First-principles data

When a tellurium dopant on an oxygen site in monoclinic HfO<sub>2</sub> (O site, CN = 3 (Hf), d<sub>avg</sub> = 2.08 Å, M = 0 μB (q = +2), 1 μB (q = +1)) is calculated with r2SCAN meta-GGA (remark: it has rearranged away from the named sites; one charge is never the lowest (negative U); such barriers missed their lab check, and real ones can be far lower), the Marcus activation energy for electron capture by the defect in charge state +2 is 0.09 eV.
We ran DD-r2SCAN on a germanium dopant on a silicon site adjacent to a vacant nitrogen site in β-Si<sub>3</sub>N<sub>4</sub> (#176) (at the N site with 3 Si neighbors (average distance 1.73 Å), spin moment 1 μB in the 0 charge state and 0 μB in the -1 charge state, with the -1 charge state in a metastable structure) (remark: such barriers missed their lab check, and real ones can be far lower) and found that its Marcus activation energy for electron capture by the defect in charge state 0 is 0.97 eV, its E<sub>b</sub>,p (classical, CC diagram, q = -1 before capture) is 1.90 eV and its nonradiative hole capture barrier in the Marcus approximation, charge state -1 before capture is 1.29 eV.
We ran r2SCAN meta-GGA on an interstitial hydrogen atom in zinc-blende SiGe (ordered-alloy cell, spin magnetization 0 μB with defect charge +1 and 1 μB with defect charge 0, defect charge 0 taken in a metastable atomic arrangement) (remark: one charge is never the lowest (negative U); such barriers missed their lab check, and real ones can be far lower) and found that its Marcus activation energy for electron capture by the defect in charge state +1 is 0.13 eV, its E<sub>b</sub>,p (classical, CC diagram, q = 0 before capture) is 1.14 eV and its nonradiative hole capture barrier in the Marcus approximation, charge state 0 before capture is 1.37 eV.
When a palladium dopant on an aluminum site in sapphire (Al<sub>2</sub>O<sub>3</sub>) (μ<sub>tot</sub>(q = -1) = 2 μB, μ<sub>tot</sub>(q = -2) = 1 μB) is calculated with DD-r2SCAN (remark: such barriers missed their lab check, and real ones can be far lower), the Marcus activation energy for electron capture by the defect in charge state -1 is 0.44 eV.